[HSE06 on r2SCAN geometries] Pmc21 MgZnO2 doped with 2.6×10^21 cm^-3 Nb on Mg sites (12.5% substitution), ordered-alloy model without spin-orbit coupling, periodic arrangement of neutral dopant atoms, undoped bulk r2SCAN cell dimensions (remark: not checked against measurements): calculated ⟨E⟩ − Ev of the majority-spin impurity band in the bandgap = 3.52 eV, calculated E_min − E_VBM for the majority-spin impurity band in the gap = 3.50 eV, calculated height of the majority-spin in-gap dopant band top above the VB edge = 3.54 eV, occupied fraction of the impurity-derived majority-spin gap states = 100 %, Nb-projected weight of the in-gap impurity band (majority spin) = 80 %, total projected weight on Nb's neighbors of the in-gap impurity states in the majority spin channel = 14 %